Computed values

[r²SCAN] La6Zn2Al (Immm): average interband contribution to Im(ε) in the 800–2500 nm range = 53
[r²SCAN] Sc2ZnSi2 (P4/mbm): average interband contribution to Im(ε) in the 800–2500 nm range = 32
[r²SCAN] Ba2AuGa5 (Cmcm): average interband contribution to Im(ε) in the 800–2500 nm range = 23
[r²SCAN] CoPt (C2/m): average interband contribution to Im(ε) in the 800–2500 nm range = 49
[r²SCAN] Mg4Pd2Ag3 (P-3m1): average interband contribution to Im(ε) in the 800–2500 nm range = 14
[r²SCAN] beta-Ti6Sn5: average interband contribution to Im(ε) in the 800–2500 nm range = 35
[r²SCAN] NiPtSi2 (P4mm): average interband contribution to Im(ε) in the 800–2500 nm range = 20
[r²SCAN] EuRuOsP2 (I-4m2): average interband contribution to Im(ε) in the 800–2500 nm range = 21